crystal; symmetry; theory; ρ [g cm⁻³]; ΔE vs. competing phases [meV/atom]; E_coh [eV per atom]; DOS at EF [per eV per atom]
ScMo2O6; P2_1/c, monoclinic; r²SCAN; 5.42; 34; 6.17; 0.29